Compound  Space group  Case  Theory  Result
TiPtPdAu  I-4m2, tetragonal  -  EAM (force field)  average volume per atom 16 Å³ per atom
TaVNi6  P2_1/m, monoclinic  (2,2) superlattice  GGA-PBEsol  E_form -0.3 eV per atom